Computed values

## AsBiLa2 (space group P4/mmm), at 1.5 gigapascals
SCAN+rVV10 results
mean density of states in a window of roughly ±0.2 eV centred on E_F: 0.085 states/eV per atom

## Ge6Se8Sn (space group R-3)
BEEF-vdW results
remark: doubtful: it includes the strain energy of another functional's geometry
formation enthalpy: -0.19 eV atom⁻¹